DFT results

AlH(hfac) adsorbed on Al-terminated θ-CuAl2(001), hfac: hexafluoroacetylacetonate; r²SCAN+rVV10//rev-vdW-DF2 (remark: the same calculation in rev-vdW-DF2 missed its lab check); formation energy (against Al(s), H2O(g), CH4(g), HF(g) and H2(g)) 6.74 eV
CH<sub>2</sub>C(O)CHCHCHCHCH on Mo(110); rev-vdW-DF2 (remark: this method missed its lab check); formation energy (against CH4(g), H2O(g) and H2(g)) 3.92 eV
an O vacancy near the interface of SiO2 on the polar faces of 4H-SiC, 5.3 Å into the amorphous SiO2 from interface 2, the C face, (000-1), of 4H-SiC against SiO2, at a site bonded to 2 Si, Fermi level at the VBM of 4H-SiC, against O2 molecules; DFT-HSE06 (remark: one site in one model; not checked against measurements); formation energy (charge +2) 4.53 eV; formation energy (charge +1) 5.64 eV; formation energy (charge 0) 5.47 eV
an O vacancy near the interface of amorphous HfO2 on amorphous In2O3, 5.3 Å into the amorphous In2O3 from interface 2, at a site bonded to 4 In, Fermi level at the VBM of amorphous In2O3, against O2 molecules; HISS (remark: one site in one model; the defect moves or rebonds away from this site; not converged with the cell's size; a lower structure may be missing; not checked against measurements); formation energy (charge +2) -3.97 eV